{"formula": "interstitial O near the interface of SiO2 on Si0.75Ge0.25(110) strained to Si", "case": "3.3 Å into the amorphous SiO2 from interface 1, bonded to 2 Si at charge 0, bonded to 2 Si at charge -2", "xc": "HSE06", "remark": "one site in one model; one charge is only metastable; its rebonding leaves an atom further out short of a bond; not converged with the cell's size; this method missed its lab check", "transition level above valence band of Si0.75Ge0.25 (-1/-2) [eV]": 0.98, "transition level below conduction band of Si0.75Ge0.25 (-1/-2) [eV]": -0.09, "transition level above valence band of amorphous SiO2 (-1/-2) [eV]": 4.80, "transition level below conduction band of amorphous SiO2 (-1/-2) [eV]": 2.67}